Rb4OsO4 [C2/m] | LDA | magnetization M: 0.22 μB/atom
tetragonal CuNpOP [P4/nmm, #129], uniaxial strain ∥ [001]: +0.8% | PBEsol+SOC | magnetization M: 0.67 μB/atom
tetragonal CrNi$_9$Rh$_2$ [P4/mmm, #123] | HSE06 | magnetization M: 1.16 μB/atom
rhombohedral FeLa$_2$MnO$_6$ [R-3, #148] | PBEsol | magnetization M: 0.70 μB/atom
trigonal BaIrO$_6$Pt [P312, #149], biaxial ε$_∥$ = +1%, (0001) plane | PBEsol | magnetization M: 0.15 μB/atom
VSe [P63/mmc], +2.4% uniaxial strain along [1-100] | HSE06 (remark: not the ground state) | magnetization M: 1.50 μB/atom
tetragonal Ni$_3$Zn [I4/mmm, #139] | r2SCAN+rVV10 | magnetization M: 0.38 μB/atom
Fe2B [I4/mcm], at 1.5 GPa | PBEsol | magnetization M: 1.08 μB/atom; vs observed: Fe2B (CuAl2 type, I4/mcm) at ambient pressure: saturation moment per atom 1.27 μB
trigonal diiron silicide (Fe$_2$Si) [P-3m1, #164], +1% biaxial strain in (0001), no Poisson relaxation | LDA | magnetization M: 0.65 μB/atom
rhombohedral Cr$_3$O$_8$Zn$_3$ [R-3m, #166] | PBEsol | magnetization M: 0.57 μB/atom
Ni12In3Sn [P4/mmm] | PBEsol | magnetization M: 0.13 μB/atom
trigonal Fe$_5$Si [P-3m1, #164], biaxial ε$_∥$ = -1%, (0001) plane | PBEsol | magnetization M: 1.55 μB/atom
DyCuOSe [P4/nmm], -2.25% biaxial strain in the (100) plane | mBEEF | magnetization M: 1.24 μB/atom
paramontroseite vanadium dioxide, biaxial ε$_∥$ = -0.8%, (010) plane | r2SCAN | magnetization M: 0.33 μB/atom
hexagonal Bi$_2$FeY$_6$ [P-62m, #189], cell parameters taken from Y$_6$FeSb$_2$ | PBEsol | magnetization M: 0.03 μB/atom
Cu3Co4Ni5 [Pmm2], at 10 GPa | AM05 | magnetization M: 0.76 μB/atom
tetragonal AgMnSc$_2$ [P4/mmm, #123] | vdW-DF-cx | magnetization M: 0.23 μB/atom
cubic NiO$_4$Sr$_3$ [Pm-3m, #221] | r2SCAN (remark: not the ground state) | magnetization M: 0.25 μB/atom
hexagonal cerium bromide (CeBr$_3$) [P6$_3$/m, #176] | PBEsol+SOC | magnetization M: 0.23 μB/atom
Co4PtNi3 [C2/m], -0.75% biaxial strain in the (100) plane | PBEsol | magnetization M: 1.15 μB/atom
orthorhombic Cu$_5$Mn [Amm2, #38] | HSE06 (remark: not the ground state) | magnetization M: 0.72 μB/atom
Co2Cu4AgMg [Pmm2], on the lattice of Co2Cu4AgAl | PBEsol | magnetization M: 0.31 μB/atom
orthorhombic F$_6$NO$_2$Pt [Cmmm, #65], uniaxial strain ∥ [010]: -1.6% | HSE06+D3(BJ) | magnetization M: 0.10 μB/atom
orthorhombic As$_3$Fe$_5$Sb [Imm2, #44], shear strain of +2.25% between the [001] and [100] directions | r2SCAN | magnetization M: 1.46 μB/atom
trigonal Re$_2$STa$_2$Te$_7$ [P3m1, #156] | LDA | magnetization M: 0.00 μB/atom
D023 MnPd3 [I4/mmm], -1.5% biaxial strain in the (001) plane | PBEsol | magnetization M: 1.15 μB/atom
NiAg2CuO4 [P2/m], +1% biaxial strain in the (001) plane | MS0 | magnetization M: 0.34 μB/atom
DyCu₂Si₂ [#139], +2% [001] uniaxial strain, lateral dimensions fixed | PBEsol (remark: doubtful: the run may have ended in a false, metastable or unconverged electronic or spin state) | magnetization M: 0.94 μB/atom
orthorhombic La$_2$Mn$_4$Sn$_4$Y [Immm, #71] | PBEsol+SOC (remark: not the ground state) | magnetization M: 1.26 μB/atom
tetragonal AsNpTe [P4/nmm, #129], uniaxial strain ∥ [001]: +1% | r2SCAN+SOC | magnetization M: 1.14 μB/atom
cubic H$_6$Rb$_3$Re [Fm-3m, #225], cell parameters taken from Cs$_3$ReH$_6$ | r2SCAN | magnetization M: 0.20 μB/atom
monoclinic Co$_2$Pt [Cm, #8] | r2SCAN | magnetization M: 1.39 μB/atom